Computed values

| crystal | space group | case | functional | remark | result |
|---|---|---|---|---|---|
| chalcopyrite BeCN₂ | I-42d, #122 | carriers: holes | PBEsol, with HSE06's band energies | - | hole mobility from full matrix elements, along the best axis 1000 cm²/(V s); hole mobility in the basal plane, where the crystal is tetragonal, trigonal or hexagonal 960 cm²/(V s); hole mobility along c, where the crystal is tetragonal, trigonal or hexagonal 1000 cm²/(V s); weighted hole mobility, the mobility times the density-of-states mass to the power 3/2 490 cm²/(V s); momentum relaxation time of holes 380 fs; size of the Seebeck coefficient with 10¹⁸ holes per cm³, by that model 400 μV/K |
| trigonal ordered W₀.₅Mo₀.₅Se₁.₅S₀.₅ | P3m1, #156 | carriers: holes | PBEsol, with HSE06's band energies | - | hole mobility from full matrix elements, along the best axis 1200 cm²/(V s); hole mobility in the basal plane 1200 cm²/(V s); hole mobility along c, where the crystal is tetragonal, trigonal or hexagonal 61 cm²/(V s); weighted hole mobility, the mobility times the density-of-states mass to the power 3/2 570 cm²/(V s); momentum relaxation time of holes 260 fs; size of the Seebeck coefficient with 10¹⁸ holes per cm³, by that model 420 μV/K |
| Ga2AlP3 | P63mc | carriers: holes | PBEsol, with HSE06's band energies | - | hole mobility from full matrix elements, along the best axis 190 cm²/(V s); hole mobility in the basal plane, where the crystal is tetragonal, trigonal or hexagonal 190 cm²/(V s); hole mobility along c, where the crystal is tetragonal, trigonal or hexagonal 120 cm²/(V s); weighted hole mobility, the mobility times the density-of-states mass to the power 3/2 110 cm²/(V s); momentum relaxation time of holes 78 fs; size of the Seebeck coefficient with 10¹⁸ holes per cm³, by that model 430 μV/K |
| 3R-AgAlO₂ | - | carriers: holes | PBEsol, with HSE06's band energies | not converged | hole mobility from full matrix elements, along the best axis 28 cm²/(V s); hole mobility in the basal plane, where the crystal is tetragonal, trigonal or hexagonal 28 cm²/(V s); hole mobility along c, where the crystal is tetragonal, trigonal or hexagonal 26 cm²/(V s); weighted hole mobility, the mobility times the density-of-states mass to the power 3/2 730 cm²/(V s); momentum relaxation time of holes 20 fs |
| HgCdBe2Te4 | I-42m | carriers: holes | PBEsol, with HSE06's band energies | - | hole mobility from full matrix elements, along the best axis 380 cm²/(V s); hole mobility in the basal plane, where the crystal is tetragonal, trigonal or hexagonal 380 cm²/(V s); hole mobility along c, where the crystal is tetragonal, trigonal or hexagonal 250 cm²/(V s); weighted hole mobility, the mobility times the density-of-states mass to the power 3/2 43 cm²/(V s); momentum relaxation time of holes 55 fs; size of the Seebeck coefficient with 10¹⁸ holes per cm³, by that model 290 μV/K |
| rhombohedral Ge₃Ir₂S₃ | R-3, #148 | carriers: holes | PBEsol, with HSE06's band energies | - | hole mobility from full matrix elements, along the best axis 1700 cm²/(V s); hole mobility in the basal plane, where the crystal is tetragonal, trigonal or hexagonal 1700 cm²/(V s); hole mobility along c, where the crystal is tetragonal, trigonal or hexagonal 1100 cm²/(V s); weighted hole mobility, the mobility times the density-of-states mass to the power 3/2 98 cm²/(V s); momentum relaxation time of holes 150 fs; size of the Seebeck coefficient with 10¹⁸ holes per cm³, by that model 240 μV/K |
| trigonal ordered Ge₀.₅Si₀.₅C | P3m1, #156 | carriers: holes | PBEsol, with HSE06's band energies | - | hole mobility from full matrix elements, along the best axis 240 cm²/(V s); hole mobility in the basal plane, where the crystal is tetragonal, trigonal or hexagonal 240 cm²/(V s); hole mobility along c, where the crystal is tetragonal, trigonal or hexagonal 160 cm²/(V s); weighted hole mobility, the mobility times the density-of-states mass to the power 3/2 240 cm²/(V s); momentum relaxation time of holes 110 fs; size of the Seebeck coefficient with 10¹⁸ holes per cm³, by that model 470 μV/K |
| orthorhombic HgCd₂BeTe₄ | Pmm2, #25 | carriers: holes | PBEsol, with HSE06's band energies | - | hole mobility from full matrix elements, along the best axis 340 cm²/(V s); weighted hole mobility, the mobility times the density-of-states mass to the power 3/2 39 cm²/(V s); momentum relaxation time of holes 46 fs; size of the Seebeck coefficient with 10¹⁸ holes per cm³, by that model 340 μV/K; acoustic phonons' share of the holes' resistance, to the nearest 5% 5 %; holes' density-of-states mass on HSE06's bands 0.33 mₑ |
| orthorhombic RuOsSi₄ | Cmce, #64 | carriers: holes | PBEsol, with HSE06's band energies | - | hole mobility from full matrix elements, along the best axis 1400 cm²/(V s); weighted hole mobility, the mobility times the density-of-states mass to the power 3/2 120 cm²/(V s); momentum relaxation time of holes 160 fs; size of the Seebeck coefficient with 10¹⁸ holes per cm³, by that model 240 μV/K; acoustic phonons' share of the holes' resistance, to the nearest 5% 0.00 %; holes' density-of-states mass on HSE06's bands 0.20 mₑ |